Computed values

La8RuZn2 [C2/m, #12] by DFT (r2SCAN) => resistivity–mean free path product along the worst axis 24.3 ×10⁻¹⁶ Ω m²
Sc4RuCu3 [P4/mmm, #123] by DFT (r2SCAN) => resistivity–mean free path product along the worst axis 11.0 ×10⁻¹⁶ Ω m²
Sr2MgAg2 [P4/mbm] by DFT (r2SCAN) => resistivity–mean free path product along the worst axis 19.6 ×10⁻¹⁶ Ω m²
Au6Zn2In [C2/m] by DFT (r2SCAN) => resistivity–mean free path product along the worst axis 13.4 ×10⁻¹⁶ Ω m²
HfAgAu4 [C2/m] by DFT (r2SCAN) => resistivity–mean free path product along the worst axis 15.3 ×10⁻¹⁶ Ω m²
DyPd2Si2 [I4/mmm, #139] by DFT (r2SCAN) => resistivity–mean free path product along the worst axis 14.6 ×10⁻¹⁶ Ω m²
MnTa3S6 [P6322, #182] by DFT (r2SCAN) => resistivity–mean free path product along the worst axis 144 ×10⁻¹⁶ Ω m², transport spin polarization P_t 35 %
MnNiPd14 [P4/mmm, #123] by DFT (r2SCAN) => resistivity–mean free path product along the worst axis 11.1 ×10⁻¹⁶ Ω m², transport spin polarization P_t 16 %
Hf3Cu2Al3 [Cmcm, #63] by DFT (r2SCAN) => resistivity–mean free path product along the worst axis 21.0 ×10⁻¹⁶ Ω m²
Pd4Zn2InSn [P4/mmm, #123] by DFT (r2SCAN) => resistivity–mean free path product along the worst axis 10.0 ×10⁻¹⁶ Ω m²
SrPdAgSb2 [P4/nmm, #129] by DFT (r2SCAN) => resistivity–mean free path product along the worst axis 43.8 ×10⁻¹⁶ Ω m²
La2NiCu3Ga4 [P-4m2, #115] by DFT (r2SCAN) => resistivity–mean free path product along the worst axis 20.4 ×10⁻¹⁶ Ω m²
Ni5Ga2Sb [I4/mmm, #139] by DFT (r2SCAN) => resistivity–mean free path product along the worst axis 19.6 ×10⁻¹⁶ Ω m², transport spin polarization P_t 24 %
Mg3Ir2Si3 [Pnma, #62] by DFT (r2SCAN) => resistivity–mean free path product along the worst axis 60.5 ×10⁻¹⁶ Ω m²
La4P3Se [Cmmm, #65] by r²SCAN+rVV10 => resistivity–mean free path product along the worst axis 31.3 ×10⁻¹⁶ Ω m²
Pd8Ge2S [C2/m, #12] by DFT (r2SCAN) => resistivity–mean free path product along the worst axis 26.6 ×10⁻¹⁶ Ω m²